Calculated properties

We ran r2SCAN on Ta4Co4Si7 (I4/mmm) and found that its volume is 12.8 A^3/atom.
We ran B3LYP on ScAl26P27 (F-43m) and found that its volume is 21.2 A^3/atom.
We ran r2SCAN on NiZnAl4 (I4/mcm) and found that its volume is 15.0 A^3/atom.
When orthorhombic Ti3Sn2O10 (No. 35) is calculated with HSE06, the volume is 11.0 A^3/atom.
We ran r2SCAN on GeNb16V15O80 (Cm) and found that its volume is 16.5 A^3/atom.
We ran r2SCAN+rVV10 on monoclinic Bi7TaSb24Se48 (No. 8) and found that its volume is 28.3 A^3/atom.
When tetragonal YZnAsO (No. 129) is calculated with r2SCAN+rVV10, the volume is 17.0 A^3/atom.
We ran r2SCAN+rVV10 on Hf2ZrIrN (Cmcm) and found that its volume is 16.4 A^3/atom.